PBEsol predicts that K2SI3Br3 (Fmm2) (+2.4% (001) biaxial strain) has a me* of 0.22 m_e.

TASK predicts that Hf2Sn3S4Se6 (P3m1) has a me* of 0.53 m_e.

LDA gives Ga3SbSe2Te4 (Pm) a me* of 0.36 m_e.

r2SCAN gives Sn2Cd4Se3Te3 (Cm) a me* of 0.39 m_e.

rVV10 predicts that C5H5BO4 (P21/c) (+2.4% biaxial strain in the (001) plane) has a me* of 5.59 m_e.

PBEsol gives magnesium mercury lead telluride (MgHg2Pb2Te5) (Imm2) (remark: doubtful) a me* of 1.43 m_e.

r2SCAN gives copper mercury titanium sulfide (Cu2HgTiS4) (I-42m) (+0.75% uniaxial strain parallel to [100]) a me* of 0.66 m_e.

MVS gives potassium bismuth hafnium oxide (KBiHf2O6) (R3) (remark: doubtful) a me* of 0.59 m_e.

rVV10 predicts that CS2 (Pbcn) (remark: doubtful) has a me* of 1.23 m_e.

PBEsol predicts that Zn5STe4 (I-4) has a me* of 0.10 m_e.

MVS predicts that 2H delafossite YCuO2 (-2.4% (10-10) biaxial strain) has a me* of 0.75 m_e.

LDA predicts that YGaB2O6 (R-3) has a me* of 0.70 m_e.